Crystal; System; Functional; Remark; lg θeq for molecular adsorption at 250 °C, with no reactions considered
methylated amorphous SiO2 as a model for SiOCH, with 2.8 Si–CH3 nm⁻² and 1.4 OH nm⁻²; iodoethane adsorbed, cell footprint 1.45 nm², gas pressure set to 10 Pa; transition-state theory on optB88-vdW//r2SCAN+rVV10; "not checked against measurements; one patch of a glass that a learned potential made; the slab may have a lower form"; -6.4